compound	system	functional	remark	result
hydroxyl-terminated monoclinic HfO<sub>2</sub>(-111) with 2.3 terminal and 2.3 bridged OH per nm²	band of the Mo-O stretch of O bonded to Mo (one mode per cell) at the reacting site after the step O-H* + O-MoO2Cl* → (O)2MoO2* + HCl (earlier: MoO2Cl2 binds at O-H and loses Cl as HCl), computational cell 1.3 nm² in area	PBEsol	other bonds also changed, which the equation doesn't show; the product may have lower forms	bond length averaged over the stretching bonds 1.689 Å
α-cristobalite SiO<sub>2</sub>(101) surface with 4.9 single silanol groups per nm²	band of the O-H stretch of weakly hydrogen-bonded OH bonded to Si (2 modes per cell) at the reacting site after the step In-O-H* + HfCl4 → In-O-HfCl3* + HCl (earlier: InMe3 binds at O-H and loses Me as CH4, then H2O replaces the grafted group's Me with OH, releasing CH4 (twice)), computational cell 1.6 nm² in area	rev-vdW-DF2	the product may have lower forms	bond length averaged over the stretching bonds 0.978 Å
H-terminated Si(110) (apart from the reaction site)	band of the symmetric B-Cl stretch of Cl bonded to B (mixed with the motion of the slab's own bonds; Si-B stretch of B bonded to two Cl and Si; the lower in wavenumber of 2 such; one mode per cell) at the reacting site after the step BCl3(g) → BCl2* + Cl* (at two bonded surface atoms (bare Si and bare Si)), computational cell 1.3 nm² in area	r²SCAN+rVV10	the product may have lower forms	bond length averaged over the stretching bonds 1.747 Å; Cartesian spring constant between the bonded atoms along the internuclear axis 17.3 eV/Å²
amorphous InGaZnO4 with 6.9 OH per nm²	band of the symmetric C-H stretch of CH3 bonded to Si (2 modes per cell) at the reacting site before the step O-H* + O-SiMe2(NMe2)* → (O)2SiMe2* + HNMe2 (earlier: SiMe2(NMe2)2 binds at O-H and loses NMe2 as HNMe2), 1.2 nm² cell	rev-vdW-DF2	one small patch, and a learned potential made the glass	bond length averaged over the stretching bonds 1.104 Å
(0001) surface of β-Si<sub>3</sub>N<sub>4</sub> bearing 6.0 NH<sub>2</sub> and 6.0 NH per square nanometer	band of the antisymmetric Ru-C stretch of CH bonded to two C and Ru (mixed with the skeletal bend at CH bonded to two C and Ru; one mode per cell) at the reacting site after the step Ru(chd)(CO)3 → Ru(chd)(CO)2* + CO (chd = 1,3-cyclohexadiene), computational cell 1.5 nm² in area	r²SCAN+rVV10	the product may have lower forms	bond length averaged over the stretching bonds 2.200 Å; Cartesian spring constant between the bonded atoms along the internuclear axis 4.8 eV/Å²; portion of the band attributable to the stated motion 52 %
Ru(0001) (clean)	band of the symmetric Ru-N stretch of NH2 bonded to two Ru (one mode per cell) at the reacting site after the step NH3 → NH2* + H* (NH3 dissociates at a bond to H), computational cell 1.0 nm² in area	PBEsol	the product may have lower forms	bond length averaged over the stretching bonds 2.086 Å